DFT results

r2SCAN+rVV10 run on C26H12N4S2 (space group P-1) finished: electron mass (at 5° from the normal to the bc plane) = 0.92 m_e, electron mass (at 5° from [01−1]) = 3.5 m_e
r2SCAN meta-GGA run on Ag2 O6 Pt1 Tl2 (space group C2/m) finished: electron mass (at 17° from the normal to the ab plane) = 0.40 m_e, electron mass (along b) = 0.59 m_e, electron mass (at 17° from a) = 0.78 m_e
r2SCAN+rVV10 run on Bi1 Ce2 Rb3 Se6 (space group C2/m) finished: electron mass (along a) = 21 m_e, electron mass (along b) = 22 m_e
r2SCAN meta-GGA run on Ba4Ti11O26 (space group P1) finished: electron mass (along a) = 1.2 m_e, electron mass (at 9° from the normal to the ac plane) = 19 m_e